Calculated properties

## gaseous Al(C5Me5), name: (pentamethylcyclopentadienyl)aluminium
G0W0@ωB97X-D3(BJ)//ωB97X-D3(BJ) results
remark: not checked against measurements
electron binding energy of occupied level 8, numbered downward from the highest with degenerate levels taken together: 14.7 eV
electron binding energy of occupied level 9, numbered downward from the highest with degenerate levels taken together: 14.8 eV
electron binding energy of occupied level 10, numbered downward from the highest with degenerate levels taken together: 15.4 eV
electron binding energy of occupied level 11, numbered downward from the highest with degenerate levels taken together: 15.5 eV
electron binding energy of occupied level 12, numbered downward from the highest with degenerate levels taken together: 17.0 eV
electron binding energy of occupied level 13, numbered downward from the highest with degenerate levels taken together: 20.1 eV

## (10-14) surface of NiCl₂, ligand transfer Cl* + BBr3 → Br* + BClBr2, which hands Br to a top Ni atom (originally bonded to 5 Cl), A = 1.44 nm² per surface cell
r2SCAN+rVV10 results
remark: the saddle may be that of another motion
TS Bader partial charge on the reacting Ni atom: 1.03 e
TS Bader partial charge on the reacting Cl atom: -0.70 e
TS Bader partial charge on the reacting B atom: 1.86 e
TS Bader partial charge on the reacting Br atom: -0.54 e

## exit-channel complex of the gas-phase WO₂(CH₃)Cl + Al(CH₃)₃ → WO₂(CH₃)₂ + Al(CH₃)₂Cl ligand exchange, S = 0
ωB97X-D3(BJ) results
distance between the Al and Cl atoms that become bonded in the reaction: 2.31 Å
Mayer bond index of the Al-Cl bond that the reaction creates: 0.60

## (101) surface of α-cristobalite SiO₂ with 4.9 Q³ silanols/nm², band of the O-H stretch of weakly hydrogen-bonded OH bonded to Si (the higher in wavenumber of 2 such; 3 modes per cell) at the reacting site before the step O-H* + SiPh(OMe)3 → O-SiPh(OMe)2* + MeOH, A_cell = 1.6 nm²
DFT-PBEsol results
mean bond distance of the stretching bonds: 0.979 Å